Calculated properties

LMBJ run on Ca2OsBiO6 (R-3), -2% biaxial strain in the (0001) plane finished: net spin moment = 0.3 μB/atom
r2SCAN meta-GGA run on tetragonal Sc₂Ti₂CdSb (I4mm, tetragonal) finished: net spin moment = 0.6 μB/atom
TM run on hexagonal FeCoSi (P6₃/mmc, hexagonal) finished: net spin moment = 0.8 μB/atom
PBE0 run on triclinic NiCO₅ (P1, triclinic), parallel (FM) spin order finished: net spin moment = 0.3 μB/atom
WC run on tetragonal FeRh₂Al (P4/mmm, tetragonal), in the FeRh₂In lattice finished: net spin moment = 1.1 μB/atom
EV93 run on Mn2CoPd9 (P4/mmm) finished: net spin moment = 1.0 μB/atom
HSE06+D3(BJ) run on trigonal V₃S₄Se₂ (P3m1, trigonal) finished: net spin moment = 0.3 μB/atom
r2SCAN meta-GGA run on WFe3Ni4 (I4/mmm), at 8 GPa finished: net spin moment = 1.1 μB/atom
DFT-LDA run on SrRuTeO6 (P312) finished: net spin moment = 0.2 μB/atom
LDA+SOC run on tetragonal MnGaGe (P4/nmm, tetragonal), +3.6% (001) biaxial strain finished: net spin moment = 0.5 μB/atom [experiment: unstrained MnGaGe (Cu2Sb type, P4/nmm): saturation moment per atom 0.553 μB]
r2SCAN meta-GGA run on trigonal NiTi (P31m, trigonal), uniaxial [0001] strain of -2% finished: net spin moment = 0.2 μB/atom
DFT-LDA run on tetragonal MnN (manganese mononitride) (I4/mmm, tetragonal), -2% (100) biaxial strain finished: net spin moment = 0.0 μB/atom
PBEsol+SOC run on FePS4 (C2/m) finished: net spin moment = 0.2 μB/atom
WC run on tetragonal Ti₂Ir₂CoCuAl₂ (P4̄m2, tetragonal), ↑↑↓ finished: net spin moment = 0.0 μB/atom
mBEEF run on orthorhombic CrHfTaC₃ (Imm2, orthorhombic) finished: net spin moment = 0.4 μB/atom
HSE06 hybrid DFT run on orthorhombic Fe₁₄AlSn (Cmmm, orthorhombic), +1% (010) biaxial strain finished: net spin moment = 2.4 μB/atom
DFT (PBEsol) run on cubic FeAl (iron monoaluminide) (Pm3̄m, cubic), +1.6% (111) biaxial strain finished: net spin moment = 0.4 μB/atom
r2SCAN meta-GGA run on tetragonal Mn₂HgGa (P4/mmm, tetragonal) finished: net spin moment = 2.0 μB/atom
MS-PBEl run on cubic Y₃TiO (Pm3̄m, cubic), in the Y₃ZrO lattice finished: net spin moment = 0.6 μB/atom
PBE+U run on hexagonal Gd₂RuIn (P6₃cm, hexagonal) finished: net spin moment = 3.6 μB/atom
BEEF-vdW run on TiCuAgF8 (P3m1), at 16 GPa (remark: doubtful) finished: net spin moment = 0.0 μB/atom
optB88-vdW run on WCo12 (Im-3) finished: net spin moment = 1.2 μB/atom
r2SCAN meta-GGA run on L12-ordered CrPt₃, -3% (110) biaxial strain finished: net spin moment = 0.7 μB/atom [experiment: unstrained CrPt3 (Cu3Au type, Pm-3m): saturation moment per atom 0.545 μB (0 K, ordered state)]
HISS run on SrMnSb2 (P4/nmm), +1.5% biaxial strain in the (001) plane, other dimensions held finished: net spin moment = 0.0 μB/atom
PBEsol+SOC run on orthorhombic MnCoNi₄ (Pmmm, orthorhombic) finished: net spin moment = 1.0 μB/atom
HISS run on tetragonal CoRh₆Ni (I4/mmm, tetragonal), in the CoRh₆Pt lattice (remark: doubtful) finished: net spin moment = 0.2 μB/atom
r2SCAN meta-GGA run on WCo2Ni (I-4m2) finished: net spin moment = 0.6 μB/atom
HSE06 hybrid DFT run on rhombohedral KNi₂IO₆ (R3, rhombohedral) (remark: not the ground state) finished: net spin moment = 0.4 μB/atom
vdW-DF-C09 run on orthorhombic Ti₂CoAl₃ (Cmmm, orthorhombic) finished: net spin moment = 0.0 μB/atom
r2SCAN0 run on monoclinic FeBi₂F₈ (C2/m, monoclinic), (001) biaxial strain, ε∥ = +1.5%, ε⊥ = 0 finished: net spin moment = 0.4 μB/atom
vdW-DF-cx run on cubic Co₃Ni (Pm3̄m, cubic), pressurized to 8 GPa finished: net spin moment = 1.3 μB/atom
r2SCAN meta-GGA run on monoclinic Fe₃Mn₂Ni (C2/m, monoclinic), pressurized to 9 GPa (remark: doubtful) finished: net spin moment = 0.6 μB/atom